Computed values

CH3C(O)O* dissociation to CH3CO* + O* at the (111) surface of copper by harmonic transition-state theory on optB88-vdW//rev-vdW-DF2 (remark: the same calculation in rev-vdW-DF2 missed its lab check on barriers) -> log10 of the forward rate constant in s⁻¹ (200 °C) -6.7, log10 of the forward rate constant in s⁻¹ (300 °C) -3.4, log10 of the forward rate constant in s⁻¹ (400 °C) -1.1, log10 of the backward rate constant in s⁻¹ (300 °C, per site at unit coverages) 10.2
Si(100)-(2×1) with the dangling bond of every dimer atom saturated by one F, C atom (in C5H13AlO; bonded to 3 H and C; one of 2 alike) of reacted AlMe2(OiPr) (turned into C5H13AlFO (with F from the slab, on Si)), areal coverage of 0.85 per square nanometer by r2SCAN+rVV10 (remark: other products may be lower) -> bond length C-H 1.09 Å, bond length C-C 1.51 Å, height above the adsorbate-free surface's top heavy atom 1.6 Å
octafluorocyclobutane adsorbed on amorphous InGaZnO4 with 6.9 OH per nm², molecularly adsorbed at 0.86 per nm² by RPBE-D3//r2SCAN+rVV10 (remark: not checked against measurements; one small patch, and a learned potential made the glass; the surface is metastable, as it has a lower form) -> adsorption energy (negative if bound) -0.36 eV
H2* → 2 H* on O-precovered Ru(0001) (11.8 O/nm²), supercell area of 1.02 nm² by r2SCAN+rVV10//rev-vdW-DF2 (remark: the same calculation in rev-vdW-DF2 missed its lab check on clean surfaces' barriers) -> reverse activation barrier from the separately adsorbed products 0.51 eV, energy of the transition state relative to the gas-phase reactant 0.01 eV